Crystal & Symmetry & Functional & Number of 3d electrons per manganese atom in filled states & Centre of gravity of the occupied Mn 3d states with respect to the top of the valence band [eV] & Number of 3p electrons per aluminum atom in filled states & Centre of gravity of the occupied Al 3p states with respect to the top of the valence band [eV] & Number of 1s electrons per hydrogen atom in filled states & Centre of gravity of the occupied H 1s states with respect to the top of the valence band [eV] \\
\hline
MnAl(HPO4)2(OH)·6H2O & P-1 & r²SCAN+U+rVV10 & 5.2 & -1.76 & 0.7 & -6.08 & 0.4 & -8.00 \\